Within r²SCAN, tantalum iron boride (TaFeB) in P-62m is found to have a ρ of 12.49 g/cm³, a decomposition energy (negative if stable) of 32 meV/atom, a cohesion energy of 6.84 eV per atom and a total density of states (TDOS) at EF of 0.39 per eV per atom.

Within HSE06, Ra4BaThMo2O12 in P-1 is found to have a largest local moment of 0.46 Bohr magnetons, a saturation magnetization of 0.00 T and a ferromagnetic stabilization energy relative to the lowest competing magnetic order of -5 meV per magnetic atom.